{"formula": "ZnTe (zinc telluride)", "sg": "P6₄22, hexagonal", "xc": "an optimally tuned hybrid (PBE-based, with a spin-orbit correction)", "computed difference between the minimum direct gap and the fundamental gap with the optimally tuned hybrid functional [eV]": 0.03}